Computed values

When the vapor-phase ligand metathesis of W(CH3)6 with Si2H6 giving WH(CH3)5 and CH3SiH2SiH3 is calculated with ωB97M-V//ωB97X-D3(BJ), the Eckart tunneling correction factor for the highest transition state at 100 °C is 1, the Eckart tunneling correction factor for the highest transition state at 200 °C is 1, the Eckart tunneling correction factor for the highest transition state at 300 °C is 1 and the Eckart tunneling correction factor for the highest transition state at 400 °C is 1.
We ran r²SCAN+rVV10 on the reaction Mg-O-H* + GaMe3 → Mg-O-GaMe2* + CH4 (next cycle's ligand exchange; following O-H* + MgCp2 → O-Mg(C5H5)* + CpH and then O-Mg(C5H5)* + H2O → O-Mg(OH)* + CpH; the grafted Mg is bonded to two O and one OH of the surface) on (101) face of α-cristobalite (SiO2) bearing 4.9 single silanols (≡Si–OH) per square nanometre (slab area 1.63 nm² per cell) (remark: the starting surface has a lower form) and found that its d(Ga–O) of the new bond in the product is 1.80 Å.
When the substitutional-interstitial Cu-C pair (Cu on the Co site) in Co (space group Fm-3m) (cell with 108 lattice sites, defect–defect distance 3.95 Å, 1 bridging host atom, C 6-fold coordinated to Co) is calculated with r2SCAN (remark: not checked against measurements; r2SCAN overstates cobalt's moment), the E_bind (> 0 attractive, < 0 repulsive) is 0.036 eV.
We ran HSE06 (relaxed in HSE06) on interstitial Cl in amorphous In-Zn-O with an In/Zn atomic ratio of 1/5 (averaged across sites, EF at the CBM, relative to half the Cl2 energy) (remark: a learned potential made the glass; not checked against measurements) and found that its E^f (q = -1) is -0.66 eV.
We ran r²SCAN+rVV10+SOC on substitutional defect Si_S in an unsupported GaS sheet one monolayer thick (remark: such values missed their lab check) and found that its trap level Et − Ev (2+/+) is -0.69 eV, its trap depth Ec − Et (2+/+) is 3.49 eV, its Fermi-level position of the +2/+1 charge-state transition, with the vacuum level as zero is -7.18 eV, its trap level Et − Ev (+/0) is 0.04 eV, its trap depth Ec − Et (+/0) is 2.77 eV and its Fermi-level position of the +1/0 charge-state transition, with the vacuum level as zero is -6.46 eV.
When a Sn dopant on a Zn site in ZnSe (total magnetization (μB): 0 for q = +2, 1 for q = +1) is calculated with HISS (remark: such values missed their lab check), the vertical emission energy for radiative electron capture at charge state +2 is 0.73 eV, the vertical photoionisation energy for electron release from charge state +1 is 1.91 eV, the vertical emission energy for radiative hole capture at charge state +1 is 0.95 eV and the vertical excitation energy from the VBM to the defect level, initial charge state +2 is 2.13 eV.
We ran BEEF-vdW on rev-vdW-DF2 geometries on an ordered monolayer of the sulfonic acid C4H10O3S (R-SO3H → RSO3* + ½ H2, R = butyl) on adsorbate-free NiAl(110) (packing density 4.33 molecules/nm², 1 per supercell) (remark: not checked against measurements) and found that its SAM formation energy per molecule vs the unfunctionalized surface and gas-phase precursor (negative if exothermic) is -1.87 eV and its φ (uncoated substrate) is 4.93 eV.
When Ni at the coincidence interface of Rh(111) with bcc Ta(110) (one solute atom per 0.75 nm², matched at 6:5 surface cells, rotated by 19.5°, Ta strained by -0.4% and -2.4%) is calculated with PBEsol (remark: the same calculation in r2SCAN missed its lab check; an idealized interface, with no sites tried inside the Ta; the conductor would break within itself first), the Rice-Wang change in work of separation per solute atom, solute on the Ta fracture surface (negative if embrittling) is -0.21 eV.